At the r2SCAN level, SrPd₂Sn [P6₃/mmc] shows a ρ_calc of 7.28 g/cm3, a cohesive energy of 4.05 eV atom⁻¹ and a density of states at the Fermi level of 0.507 per eV per atom.